First-principles data

crystal  case  method  remark  isotropic ⁸⁹Y hyperfine coupling a [MHz]  axial ⁸⁹Y hyperfine coupling b (A∥ = a + 2b) [MHz]
C-type Y$_{2}$O$_{3}$  yttrium-site silicon (Si$_{Y}$), charge +2, spin 1/2, on the Y site with 6 O at a mean 2.28 Å, about C1 symmetry, nucleus: Y with 6 O at 2.19 to 2.43 Å, 2.31 Å from the atom with the most spin  PBEsol on HSE06 geometries  the isotropic part lacks core polarization  3.59  0.12